Simulation summary

Crystal  Space group  Case  Method  Remark  Result  experiment
gold aluminum sulfide (AuAlS2)  P63/mmc, hexagonal  -  SevenNet-0 (machine-learned potential)  -  G_H 25.15 GPa; Young's modulus (Voigt–Reuss–Hill average) 66.17 GPa; second-order elastic constant C11 86.55 GPa; second-order elastic constant C12 22.59 GPa; second-order elastic constant C13 33.27 GPa; second-order elastic constant C33 249.4 GPa  -
SnPbSTe  C2/m, monoclinic  -  PET-MAD-S 1.6 (machine-learned potential)  -  G_H 24.30 GPa; Young's modulus (Voigt–Reuss–Hill average) 61.73 GPa; polycrystalline Poisson's ratio ν (Hill average) 0.270; longitudinal acoustic velocity (polycrystalline average) 3.367 km s⁻¹; transverse sound velocity v_t of the polycrystalline aggregate 1.891 km s⁻¹; Debye temperature (elastic) 202.4 K  -
zinc blende SiGe  F-43m, cubic  -  GFN1-xTB (tight binding)  -  G_H 39.14 GPa; Young's modulus (Voigt–Reuss–Hill average) 100.3 GPa; second-order elastic constant C11 114.4 GPa; second-order elastic constant C12 57.32 GPa; second-order elastic constant C44 48.36 GPa  -
PbSiC2  R3m, rhombohedral  -  DFT-PBE  -  G_H 91.61 GPa; Young's modulus (Voigt–Reuss–Hill average) 223.4 GPa; second-order elastic constant C11 265.5 GPa; second-order elastic constant C12 68.68 GPa; second-order elastic constant C13 51.94 GPa  -
SnGeS2  P4/mmm, tetragonal  -  PET-OMAD-S (machine-learned potential)  -  G_H 28.08 GPa; Young's modulus (Voigt–Reuss–Hill average) 74.06 GPa; second-order elastic constant C11 103.8 GPa; second-order elastic constant C12 78.96 GPa; second-order elastic constant C13 21.31 GPa; second-order elastic constant C33 161.7 GPa  -
indium gallium antimonide (In2Ga3Sb5)  R3m, rhombohedral  -  PET-OMat-S (machine-learned potential)  -  G_H 21.37 GPa; Young's modulus (Voigt–Reuss–Hill average) 54.38 GPa; second-order elastic constant C11 71.48 GPa; second-order elastic constant C12 26.18 GPa; second-order elastic constant C13 21.04 GPa; second-order elastic constant C33 78.48 GPa  -
intermetallic ZrNb7  P2/m, monoclinic  -  GFN1-xTB (tight binding)  doubtful: it relaxed to a cell whose proportions differ from the given one's by over 8%  G_H 28.48 GPa; Young's modulus (Voigt–Reuss–Hill average) 75.65 GPa  -
Al4N3P  P3m1, trigonal  -  PET-OMat-S (machine-learned potential)  -  G_H 79.71 GPa; Young's modulus (Voigt–Reuss–Hill average) 201.5 GPa; second-order elastic constant C11 239.4 GPa; second-order elastic constant C12 77.36 GPa; second-order elastic constant C13 91.44 GPa; second-order elastic constant C33 288.2 GPa  -
platinum iridium silicide (PtIrSi2)  Pmn21, orthorhombic  -  MACE-MPA-0 (machine-learned potential)  -  G_H 88.92 GPa; Young's modulus (Voigt–Reuss–Hill average) 234.2 GPa  -
Fe2Pt2SnSb  R3m  -  PET-OMat-S (machine-learned potential)  -  G_H 26.38 GPa; Young's modulus (Voigt–Reuss–Hill average) 73.73 GPa; second-order elastic constant C11 159.9 GPa; second-order elastic constant C12 102.2 GPa; second-order elastic constant C13 96.29 GPa; second-order elastic constant C33 167.5 GPa  -
GaAlP2  R3m  -  GFN1-xTB (tight binding)  -  G_H 38.45 GPa; Young's modulus (Voigt–Reuss–Hill average) 97.28 GPa; second-order elastic constant C11 127.9 GPa; second-order elastic constant C12 44.11 GPa; second-order elastic constant C13 35.45 GPa; second-order elastic constant C33 134.9 GPa  -
zinc blende SnC  F-43m, cubic  -  MACE-MPA-0 (machine-learned potential)  -  G_H 48.29 GPa; Young's modulus (Voigt–Reuss–Hill average) 129.3 GPa; second-order elastic constant C11 166.9 GPa; second-order elastic constant C12 117.6 GPa; second-order elastic constant C44 75.56 GPa; polycrystalline Poisson's ratio ν (Hill average) 0.339  -
cubic TiS2  Fd-3m, cubic  -  GFN1-xTB (tight binding)  -  G_H 18.58 GPa; Young's modulus (Voigt–Reuss–Hill average) 46.30 GPa; second-order elastic constant C11 47.15 GPa; second-order elastic constant C12 22.06 GPa; second-order elastic constant C44 24.17 GPa  -
3C-Ag  -  -  PET-OMAD-S (machine-learned potential)  -  G_H 40.62 GPa; Young's modulus (Voigt–Reuss–Hill average) 108.8 GPa; second-order elastic constant C11 148.2 GPa; second-order elastic constant C12 94.58 GPa; second-order elastic constant C44 53.70 GPa; polycrystalline Poisson's ratio ν (Hill average) 0.339  shear modulus 28.6 GPa, Young's modulus 78 GPa (approximate), C11 120 GPa (fcc, single crystal, 298 K), C12 92 GPa (cubic, single crystal, 298 K, adiabatic), C44 46.1 GPa (fcc, 298 K), Poisson's ratio 0.367 (fcc)
copper indium aluminum oxide (Cu2InAlO4)  P2/m, monoclinic  -  SevenNet-0+D3(BJ) (machine-learned potential)  -  G_H 40.80 GPa; Young's modulus (Voigt–Reuss–Hill average) 112.1 GPa; polycrystalline Poisson's ratio ν (Hill average) 0.374; longitudinal acoustic velocity (polycrystalline average) 5.920 km s⁻¹; transverse sound velocity v_t of the polycrystalline aggregate 2.655 km s⁻¹; Debye temperature (elastic) 390.1 K  -
intermetallic Fe2CoNi  I-4m2, tetragonal  -  PET-OMat-S (machine-learned potential)  -  G_H 41.71 GPa; Young's modulus (Voigt–Reuss–Hill average) 115.3 GPa; second-order elastic constant C11 196.7 GPa; second-order elastic constant C12 188.3 GPa; second-order elastic constant C13 131.2 GPa; second-order elastic constant C33 188.7 GPa  -
zinc mercury selenide (Zn3HgSe4)  Pm, monoclinic  -  PET-OMat-S+D3(BJ) (machine-learned potential)  -  G_H 21.82 GPa; Young's modulus (Voigt–Reuss–Hill average) 58.16 GPa  -
HfV3O8  C2/m  -  CHGNet 0.3.0 (machine-learned potential)  -  G_H 65.51 GPa; Young's modulus (Voigt–Reuss–Hill average) 178.4 GPa; polycrystalline Poisson's ratio ν (Hill average) 0.362; longitudinal acoustic velocity (polycrystalline average) 7.192 km s⁻¹; transverse sound velocity v_t of the polycrystalline aggregate 3.347 km s⁻¹; Debye temperature (elastic) 506.6 K  -
Nb3ZrN4  C2/m  -  PET-MAD-S 1.6 (machine-learned potential)  -  G_H 103.9 GPa; Young's modulus (Voigt–Reuss–Hill average) 272.8 GPa; polycrystalline Poisson's ratio ν (Hill average) 0.313; longitudinal acoustic velocity (polycrystalline average) 6.949 km s⁻¹; transverse sound velocity v_t of the polycrystalline aggregate 3.626 km s⁻¹; Debye temperature (elastic) 540.0 K  -
indium phosphide (InP)  P63mc, hexagonal  on the lattice of InAs  CHGNet 0.3.0 (machine-learned potential)  -  G_H 13.55 GPa; Young's modulus (Voigt–Reuss–Hill average) 35.54 GPa; second-order elastic constant C11 49.87 GPa; second-order elastic constant C12 24.53 GPa; second-order elastic constant C13 21.30 GPa; second-order elastic constant C33 48.61 GPa  unstrained InP (F-43m): shear modulus 33 GPa; unstrained InP (zincblende, F-43m): Young's modulus 92 GPa (single crystal, 300 K, any direction within (111) plane, derived from measured elastic constants, ultrasound velocity)
intermetallic Fe2CoPd  R-3m, rhombohedral  -  PET-OMat-S (machine-learned potential)  -  G_H 39.55 GPa; Young's modulus (Voigt–Reuss–Hill average) 110.0 GPa; second-order elastic constant C11 228.4 GPa; second-order elastic constant C12 121.4 GPa; second-order elastic constant C13 125.7 GPa; second-order elastic constant C33 316.0 GPa  -
platinum copper arsenide (PtCu3As2)  P-4m2, tetragonal  -  MACE-MPA-0 (machine-learned potential)  -  G_H 10.13 GPa; Young's modulus (Voigt–Reuss–Hill average) 29.52 GPa; second-order elastic constant C11 138.2 GPa; second-order elastic constant C12 88.53 GPa; second-order elastic constant C13 98.32 GPa; second-order elastic constant C33 174.3 GPa  -
In2GaSbAs2  I-4m2, tetragonal  -  PET-MAD-S 1.6+D3(BJ) (machine-learned potential)  -  G_H 27.15 GPa; Young's modulus (Voigt–Reuss–Hill average) 69.90 GPa; second-order elastic constant C11 94.54 GPa; second-order elastic constant C12 25.85 GPa; second-order elastic constant C13 42.42 GPa; second-order elastic constant C33 82.19 GPa  -
Ga2Ti4CN  P-3m1, trigonal  -  SevenNet-0 (machine-learned potential)  -  G_H 62.40 GPa; Young's modulus (Voigt–Reuss–Hill average) 164.4 GPa; second-order elastic constant C11 238.6 GPa; second-order elastic constant C12 110.0 GPa; second-order elastic constant C13 105.7 GPa; second-order elastic constant C33 230.2 GPa  -
BeMg2PAs  P3m1, trigonal  -  PET-OMAD-S (machine-learned potential)  -  G_H 29.37 GPa; Young's modulus (Voigt–Reuss–Hill average) 76.77 GPa; second-order elastic constant C11 122.2 GPa; second-order elastic constant C12 38.70 GPa; second-order elastic constant C13 52.25 GPa; second-order elastic constant C33 75.98 GPa  -
rock salt InSe  -  -  PET-MAD-S 1.6 (machine-learned potential)  -  G_H 21.96 GPa; Young's modulus (Voigt–Reuss–Hill average) 57.74 GPa; second-order elastic constant C11 86.71 GPa; second-order elastic constant C12 34.54 GPa; second-order elastic constant C44 19.57 GPa; polycrystalline Poisson's ratio ν (Hill average) 0.315  -
ZnHg3SSe3  R3m, rhombohedral  -  Stillinger-Weber (force field)  -  G_H 22.17 GPa; Young's modulus (Voigt–Reuss–Hill average) 59.14 GPa; second-order elastic constant C11 89.41 GPa; second-order elastic constant C12 43.58 GPa; second-order elastic constant C13 42.58 GPa; second-order elastic constant C33 97.81 GPa  -
Cd2Mg6S5Se3  P3m1  -  PET-OMat-S (machine-learned potential)  -  G_H 17.43 GPa; Young's modulus (Voigt–Reuss–Hill average) 46.84 GPa; second-order elastic constant C11 74.64 GPa; second-order elastic constant C12 41.23 GPa; second-order elastic constant C13 34.16 GPa; second-order elastic constant C33 81.02 GPa  -
rock salt ScN  -  -  PET-MAD-S 1.6 (machine-learned potential)  -  G_H 171.0 GPa; Young's modulus (Voigt–Reuss–Hill average) 400.3 GPa; second-order elastic constant C11 423.4 GPa; second-order elastic constant C12 91.73 GPa; second-order elastic constant C44 174.6 GPa; polycrystalline Poisson's ratio ν (Hill average) 0.170  -
Cu2ClI  P4mm, tetragonal  -  MACE-MPA-0+D3(BJ) (machine-learned potential)  -  G_H 11.37 GPa; Young's modulus (Voigt–Reuss–Hill average) 30.25 GPa; second-order elastic constant C11 65.73 GPa; second-order elastic constant C12 16.90 GPa; second-order elastic constant C13 20.65 GPa; second-order elastic constant C33 32.88 GPa  -
BAl2As2Sb  Imm2, orthorhombic  -  MACE-MPA-0+D3(BJ) (machine-learned potential)  -  G_H 32.62 GPa; Young's modulus (Voigt–Reuss–Hill average) 86.97 GPa  -
BaCaMg4As4  P2/m  -  PET-OMAD-S (machine-learned potential)  -  G_H 32.47 GPa; Young's modulus (Voigt–Reuss–Hill average) 79.44 GPa; polycrystalline Poisson's ratio ν (Hill average) 0.223; longitudinal acoustic velocity (polycrystalline average) 4.869 km s⁻¹; transverse sound velocity v_t of the polycrystalline aggregate 2.906 km s⁻¹; Debye temperature (elastic) 328.4 K  -